{"formula": "YGaIn4N6", "sg": "P-3m1", "xc": "DFT-PBEsol", "remark": "doubtful: the cell and its end members may not have kept one structure", "alloy formation enthalpy from the P-3m1 parent compounds YIn2N3 and GaIn2N3 [meV atom⁻¹]": 22.49}